compound, system, method, remark, s-like net spin within the atom's PAW radius [electrons], spin-up minus spin-down p occupancy of the atom's PAW sphere [electrons], d component of the site-projected spin magnetisation (PAW sphere) [electrons]
"gallium zinc oxide (amorphous, 5 Ga per 1 Zn)", "Ga atom (neighbours O at 1.81, 1.87 and 1.93 Å; nearest metal Ga at 2.97 Å; 1.5 Å from the defect) with the most spin in its sphere at an O vacancy (charge +1; the missing O was bonded to 3 Ga; nearest metals Ga at 1.5 Å, Ga at 1.7 Å, Ga at 3.0 Å, Ga at 3.2 Å and Ga at 3.6 Å)", HSE06 on r2SCAN geometries, a learned potential made the glass; this form is never the stable one in HSE06, 0.058, 0.083, 0.017